{"formula": "gas-phase reaction RhCl(CO)2 + H2 → RhH(CO)2 + HCl", "xc": "r2SCAN-D4//PBE0-D3(BJ)", "remark": "not checked against measurements; the saddle lies below the separated products; a lower saddle may have been missed; oxidative addition wasn't searched", "activation enthalpy at 298 K (one step, from separated reactants) [kJ/mol]": 36.9}
{"formula": "InP", "case": "V_In defect, charge -2, spin 1/2, about C3v symmetry, nucleus: In with 4 P at 2.56 Å, 4.79 Å from the atom with the most spin, mean of 3 alike", "xc": "HSE", "remark": "the isotropic part lacks core polarization", "isotropic ¹¹⁵In hyperfine coupling a [MHz]": -13.2, "axial ¹¹⁵In hyperfine coupling b (A∥ = a + 2b) [MHz]": -0.35}
{"formula": "Me-amd* + H2O2* → HMe-amd* + OOH* on the Rh(111) surface", "case": "HMe-amd: N,N'-dimethylacetamidine, Me-amd: N,N'-dimethylacetamidinate", "xc": "harmonic transition-state theory on rev-vdW-DF2", "remark": "this method missed its lab check on barriers; a bond is so stretched that an adsorbate may be little more than its pieces; further bonds break past the saddle", "log10 of the backward rate constant in s⁻¹ (300 °C, per site at unit coverages)": 11.8}
{"formula": "Al", "sg": "Fm-3m, No. 225", "case": "(111) intrinsic stacking fault", "xc": "r²SCAN", "remark": "rough", "expansion normal to the fault [Å]": 0.05}
{"formula": "the reaction 2 NH* → NH2* + N* on N-terminated ε-TaN(10-11)", "xc": "optB88-vdW//rev-vdW-DF2", "remark": "not checked against measurements", "reaction energy (each species adsorbed separately) [eV]": 0.58}
{"formula": "cubic diamond (C)", "case": "Te_C defect, q = +2", "xc": "PBEsol (partly with r2SCAN force constants) + T-matrix", "remark": "not checked against measurements; from a small supercell, whose images affect the defect strongly", "resonant phonon-scattering frequency [THz]": 6.4}
{"formula": "elementary step N(CH3)2* + * → CH3NCH2* + H* on NiSi2(111) with Si termination", "xc": "optB88-vdW//rev-vdW-DF2", "remark": "the same calculation in rev-vdW-DF2 missed its lab check", "activation barrier from the adsorbed reactant [eV]": 0.99}
{"formula": "oxidation of the Ge-H bond in the SiGe cluster model GeH(SiH3)(OH)-H by aqueous peracetic acid", "case": "oxidation by a one-step mechanism, 1 mol dm⁻³ etchant, 3 explicit water molecules added", "xc": "ωB97M-V/SMD//B3LYP-D4", "remark": "this method missed its lab check", "electronic energy of the reactant complex relative to the separated reactants [kJ/mol]": -34.9, "electronic energy of the product complex relative to the separated reactants [kJ/mol]": -433.2}
{"formula": "clean NiAl(110)", "case": "N atom (bonded to 2 C and Ti, and to Al of the surface; one of 2 alike) of intact adsorbed Ti(NMe2)4, at a coverage of 1.08/nm²", "xc": "r2SCAN ΔSCF on r2SCAN+rVV10 geometries", "remark": "not checked against measurements", "core-level N 1s binding-energy shift (relative to N bonded to 2 C and Ti in gaseous Ti(NMe2)4, after adding the adsorbate-free surface's work function) [eV]": 0.24, "initial-state part of the N 1s shift (relative to N bonded to 2 C and Ti in gaseous Ti(NMe2)4, after adding the adsorbate-free surface's work function) [eV]": 2.04, "final-state (screening) part of the N 1s shift (relative to N bonded to 2 C and Ti in gaseous Ti(NMe2)4, after adding the adsorbate-free surface's work function) [eV]": -1.80}
{"formula": "gaseous RuH4⁻", "case": "doublet, anion of: ruthenium tetrahydride", "xc": "ωB97X-D3(BJ)", "zero-point energy [eV]": 0.600, "lowest harmonic wavenumber [cm-1]": 166, "highest harmonic wavenumber [cm-1]": 2062}
{"formula": "Ti→Al substitution (Ti in place of Al) at the Σ3 (112)[1-10] symmetric tilt GB in CsCl-structure RuAl", "case": "area per solute atom of 0.87 nm²", "xc": "GGA-PBEsol", "remark": "not checked against measurements", "Rice-Wang change in the work of separation per solute atom (negative if embrittling) (solute at its most stable site on either fracture surface) [eV]": 0.10}
{"formula": "single-atom C adsorbate on the mixed Al+Ir termination of IrAl(110)", "xc": "r2SCAN+rVV10//rev-vdW-DF2", "remark": "the same calculation in rev-vdW-DF2 missed its lab check", "formation energy (against CH4(g) and H2(g)) [eV]": 2.56}